## monoclinic ordered CdS0.2Se0.2Te0.6 [Cm, No. 8]
PBEsol results
transverse sound velocity vt of the polycrystalline aggregate: 1.618 km s⁻¹
elastic Debye temperature θD: 172.9 K

## orthorhombic LaYCu2Hf4N8 [Amm2, No. 38]
PET-OMAD-S (machine-learned potential) results
transverse sound velocity vt of the polycrystalline aggregate: 3.322 km s⁻¹
elastic Debye temperature θD: 479.2 K

## Ni3AlAg2Cu9 [Cm]
PET-OMat-S (machine-learned potential) results
transverse sound velocity vt of the polycrystalline aggregate: 2.247 km s⁻¹
elastic Debye temperature θD: 323.7 K

## Ti8C6SbAs [P2/m]
PET-MAD-S 1.6 (machine-learned potential) results
transverse sound velocity vt of the polycrystalline aggregate: 4.504 km s⁻¹
elastic Debye temperature θD: 646.9 K

## cubic Fe12Co3Ni [Pm-3m, No. 221]
EAM (force field) results
transverse sound velocity vt of the polycrystalline aggregate: 2.983 km s⁻¹
elastic Debye temperature θD: 439.4 K

## rhombohedral Ir3Co4 [R-3m, No. 166]
PBEsol results
transverse sound velocity vt of the polycrystalline aggregate: 3.209 km s⁻¹
elastic Debye temperature θD: 460.3 K

## Pt4CoNi3Ga4 [P-1]
PET-OMat-S (machine-learned potential) results
transverse sound velocity vt of the polycrystalline aggregate: 2.111 km s⁻¹
elastic Debye temperature θD: 295.6 K

## NiPd7Cu2 [Amm2]
MACE-MPA-0 (machine-learned potential) results
transverse sound velocity vt of the polycrystalline aggregate: 2.224 km s⁻¹
elastic Debye temperature θD: 305.4 K

## monoclinic Hf2WAlGa2 [C2/m, No. 12]
MACE-MPA-0 (machine-learned potential) results
transverse sound velocity vt of the polycrystalline aggregate: 2.634 km s⁻¹
elastic Debye temperature θD: 340.6 K

## Hf4Fe4Ir2Rh2AlIn3 [Fmm2]
PET-OMat-S (machine-learned potential) results
transverse sound velocity vt of the polycrystalline aggregate: 2.600 km s⁻¹
elastic Debye temperature θD: 344.2 K

## triclinic CuAg3Si2S2Se4 [P1, No. 1]
PET-OMAD-S (machine-learned potential) results
transverse sound velocity vt of the polycrystalline aggregate: 1.672 km s⁻¹
elastic Debye temperature θD: 201.8 K

## rhombohedral ordered CdAl1.5In0.5O4 [R-3m, No. 166]
MACE-MPA-0 (machine-learned potential) results
transverse sound velocity vt of the polycrystalline aggregate: 3.402 km s⁻¹
elastic Debye temperature θD: 500.2 K